First-principles data

compound, functional, Re-O distance (new bond in the first product) [Å], Re-O Mayer bond order (new bond in the first product), Hirshfeld charge on the Re in the first product [e], H-Cl distance (new bond in the second product) [Å], H-Cl Mayer bond order (new bond in the second product)
vapor-phase conversion of ReCl5 to Re(CH3CH(CH3)O)Cl4 by protonolysis with CH3CH(CH3)OH (byproduct HCl), ωB97X-D3(BJ), 1.80, 1.28, 0.52, 1.28, 0.99